clean Cu(111), surface Cu atom (bonded to 9 Cu, and to C and Al of the adsorbate; 0.3 Å above the adsorbate-free surface's top heavy atom) beside intact adsorbed AlEt3, θ = 1.14 nm⁻²
functional: r2SCAN on r2SCAN+rVV10 geometries
ground-state partial charge on Cu from Bader analysis: 0.02 e
Bader charge of Cu with the core hole (hole charge included): 0.56 e

the gas-phase reaction Y(OiPr)3 + H2O → Y(OH)(OiPr)2 + iPrOH
functional: ωB97M(2)//PBE0-D3(BJ)
remark: not checked against measurements; the saddle lies below the separated products; the reactants first form a complex; the barrier from the reactants' complex may be much higher
enthalpy of activation at 298 K (one step, relative to separated reactants): -79.2 kJ/mol

(001) CuCl2, reaction Cu(OCH3)* + Cl* + CH3OH(g) → Cu(OCH3)2* + HCl(g) at a top Cu atom (originally bonded to 4 Cl), surface unit cell of 1.67 nm²
functional: r2SCAN+rVV10
remark: not checked against measurements; a lower magnetic state may exist; a state may be metastable
energy change on ligand uptake: 0.48 eV

amorphous HfO2 film surface with an areal OH density of 6.7/nm², reaction [C6H5N]H* + HfCp2Me2 → [C6H5N]Hf(C5H5)2Me* + CH4 (HfCp2Me2 = bis(cyclopentadienyl)dimethylhafnium) at a full inhibitor layer of aniline (bound by aniline + OH* → C6H6N* + H2O; 4.2 per nm²), less one molecule per cell,, 1.19 nm² surface unit cell
functional: r2SCAN+rVV10
remark: one patch of a glass that a learned potential made
dTS(H–C), reacting atoms: 1.33 Å
dTS(Hf–N), reacting atoms: 2.53 Å
dTS(N–H), reacting atoms: 1.37 Å
dTS(Hf–C), reacting atoms: 2.57 Å

F on O's site in amorphous In-Zn oxide (In:Zn = 1:2), at an O site originally bonded to Zn at 1.86 Å, Zn at 1.90 Å, Zn at 1.90 Å, Fermi level at the conduction band minimum, against ½F2 and ½O2
functional: DFT-HSE06
remark: a learned potential made the glass; not checked against measurements; one site in one model
defect formation energy, q = +1: -1.37 eV
defect formation energy, q = -1: 1.02 eV

Ru (P63/mmc), (10-10) surface, unreconstructed, terrace ending in a close pair of planes
functional: DFT-PBEsol
remark: not checked against measurements
electron work function: 4.89 eV
expt.: Ru (hcp, P63/mmc): work function 5.14 eV (single crystal, (10-10) face)

an isolated pair of neutral I and Ba atoms, lowest electronic state found, relative to the separate atoms
functional: scalar-relativistic Hartree-Fock
remark: not checked against measurements
interatomic potential energy U(r) at r = 0.8 Å: 827.9 eV
interatomic potential energy U(r) at r = 0.9 Å: 539.1 eV
interatomic potential energy U(r) at r = 1 Å: 358.4 eV
interatomic potential energy U(r) at r = 1.1 Å: 246.5 eV
interatomic potential energy U(r) at r = 1.2 Å: 174.2 eV
interatomic potential energy U(r) at r = 1.3 Å: 125.1 eV

α-quartz SiO2 (P3221), interstitial Si, net spin 0 μB at charge +2 and 1 μB at charge +1, in a metastable form at charge +1
functional: DD-r2SCAN
transition level ε(+2/+1) measured from the VBM: 6.46 eV
transition level ε(+2/+1) measured down from the CBM: 4.12 eV

Be-Hf codoped zincblende AlN with 4.17% and 4.17% of the cations replaced, respectively, 0 GPa, Al44Be2Hf2N48 quasirandom supercell, single configuration
functional: r2SCAN+rVV10
remark: not checked against measurements
ΔE relative to wurtzite: 62.0 meV per formula unit

ZnGaInO4 (P2/m), substitutional N impurity at the O site complexed with an In vacancy, Ga and Zn ordered in rows, charge 0, spin 1, on the In site with 6 O at a mean 2.19 Å and the O site with 1 Ga and 3 In at a mean 2.15 Å, about C1 symmetry, nucleus: In with 5 O at 2.10 to 2.24 Å and 1 N at 2.36 Å, 2.36 Å from the atom with the most spin
functional: DD-PBE0 on HSE06 geometries
CQ(¹¹⁵In): 184 MHz
net unpaired spin inside the atomic Voronoi polyhedron: 0.040 electrons

diamond cubic Si (Fd-3m), C on a lattice site complexed with Sb on a lattice site, charge 0, spin 1/2, about C3v symmetry, nucleus: Si with 1 C at 1.94 Å and 3 Si at 2.36 to 2.41 Å, 1.94 Å from the atom with the most spin, mean of 3 alike
functional: DFT-HSE06
net unpaired spin inside the atomic Voronoi polyhedron: 0.013 electrons
Ns↑ − Ns↓ in the atom's PAW sphere: -0.001 electrons
p-orbital spin population in the atom's PAW sphere: -0.002 electrons
integrated d spin density inside the atomic PAW sphere: 0.004 electrons

H⁻ formation from gaseous RuH(CO) by electron-induced ion-pair dissociation, leaving Ru(CO)⁺
functional: CCSD(T)//ωB97X-D3(BJ)
remark: not checked against measurements
thermochemical onset at 0 K: 9.68 eV

Ca-substituted m-phase Hf0.5Zr0.5O2 (P21/c) with a Ca cation fraction of 3.12% and a compensating O-vacancy fraction of 1.56%, in-plane cell vectors of the polar phase's (111) plane scaled by 0% biaxial strain, own orientation of lowest energy, one special quasi-random Zr16Hf15CaO63 cell
functional: DFT-PBEsol
remark: not checked against measurements; the monoclinic phase is strongly distorted
energy referenced to the polar Pca21 film: 40.0 meV per formula unit

CoYC2 (Amm2), structure optimized with r2SCAN, axes chosen so that c > b > a
functional: HSE06 + Boltzmann transport with a constant relaxation time
remark: the same calculation in r2SCAN missed its lab check on Hall coefficients for a constant mean free path; the mean Hall coefficient's sign depends on the scattering that is assumed
ordinary low-field Hall coefficient RH for B ∥ a at 295 K (negative for electrons): 10.8 ×10⁻¹⁰ m³/C
normal Hall coefficient at 295 K (low field along b, negative for n-type conduction): 3.82 ×10⁻¹⁰ m³/C
low-field ordinary Hall coefficient RH at 295 K for B ∥ c: -19.2 ×10⁻¹⁰ m³/C
direction-averaged ordinary low-field Hall coefficient RH at 295 K (negative for electrons): -1.53 ×10⁻¹⁰ m³/C

gaseous BH2, name: boron dihydride
functional: B2GP-PLYP-D3(BJ)//ωB97X-D3(BJ)
remark: not checked against measurements
vertical ionization energy: 9.02 eV
vertical electron affinity (VEA): 0.12 eV

O-site vacancy in amorphous quaternary In–Ga–Zn–O, In:Ga:Zn = 1:3:2, averaged over 6 sites whose O site has 2 Ga and 1 Zn neighbours
functional: DFT-HSE06
remark: a learned potential made the glass; not checked against measurements; the RPA puts such levels lower in energy
transition level ε(+2/0) measured down from the CBM: 0.56 eV
ε(+2/0) below the CBM, with both charge states at the same site: 0.76 eV

Hf0.5Zr0.5O2:La,Y (P21/c monoclinic), La on 6.25% and Y on 6.25% of cation sites, compensating vacancies on 3.12% of O sites, 0 GPa, Hf14Zr14La2Y2O62 quasirandom supercell, single configuration
functional: HSE06 on r2SCAN+rVV10 geometries
remark: not checked against measurements
computed energy band gap (counting any defect levels): 4.95 eV

O-loss channel forming Si(OH)⁻ in DEA to gaseous SiO(OH)
functional: r2SCAN-D4//ωB97X-D3(BJ)
remark: not checked against measurements
thermochemical onset at 0 K: 5.33 eV

wurtzite AlN co-doped with Mg (25% of cation sites) and Ta (12.5% of cation sites), (0001) monodomain film, in-plane biaxial strain +1%, a single quasi-random Al30Mg12Ta6N48 configuration
functional: DFT (LDA)
remark: not checked against measurements
33 component of the piezoelectric stress tensor e: 2.71 C/m²
31 component of the piezoelectric stress tensor e: -0.59 C/m²
15 component of the piezoelectric stress tensor e: -0.24 C/m²
clamped-film piezoelectric coefficient e31,f: -2.34 C/m²

Al-for-Hf substitution in a monoclinic HfO2(010) stack with TiN(001) electrodes on both sides and 7.5 extra O per nm², in monoclinic HfO2, 3.4 Å from the outermost electrode layer at interface 1, site with 7 O nearest neighbours, areal density 9.4×10¹³ cm⁻²
functional: LAK
remark: one site in one model; the defect moves or rebonds away from this site; includes a wider rearrangement of the stack; not checked against measurements
E_f at the electrode Fermi level, relative to fcc Al and hcp Hf: 2.20 eV

one Kr atom on free-standing graphene with a six-atom hole (one ring), activated complex for permeation
functional: rev-vdW-DF2 on r2SCAN+rVV10 geometries
size of the largest atomic moment that opposes the main one (in its PAW sphere): 0.52 μB
size of the largest atomic moment (in its PAW sphere): 0.52 μB

displacement of 2 H2O from aqueous [La(H2O)9]³⁺ by one C5H7O2⁻ anion to form [La(C5H7O2)(H2O)7]²⁺, ligand, in any protonation state: acetylacetonate
functional: ωB97M-V/SMD//B3LYP-D4 with 12 explicit outer waters
remark: this method missed its lab check; the method's mean absolute error on like measurements is 1.8 log units
log K for binding at 25 °C: 7.8
ΔG° of reaction at 25 °C: -44.5 kJ/mol

reaction Ti(NH2)CpCl2* → TiCp(NH)Cl2* + H* on N/Ti-terminated TiN(100)
functional: rev-vdW-DF2
remark: this method missed its lab check; further bonds break past the saddle
activation energy (Ea) relative to the adsorbed reactant state: 1.20 eV

rutile-type TiO2–GeO2 superlattice with (001) interfaces, 2 cation layers alternating with 1, unstressed P21/c phase, parent rutile axes with a ≤ b, single-domain state at 0 K, strain held fixed
functional: DFT-PBEsol
remark: the same calculation in r2SCAN+rVV10 missed its lab check; undoped rutile TiO2 comes out much too soft
εr (E ⊥ layers, between ±1 MV/cm): 54.0
induced polarization P_ind (1 MV/cm, E ⊥ layers): 4.69 μC/cm²
energy storage density at 1 MV/cm perpendicular to the layers: 2.33 J/cm³